We ran rev-vdW-DF2 on a 6-layer stack of MoS2 in AbA BcB CaC AbA CaC AbA stacking (stacking listed bottom to top, anions in uppercase) (remark: not checked against measurements; this method probably binds layers somewhat too strongly) and found that its interlayer binding energy (per interface) is 22.66 meV/Å².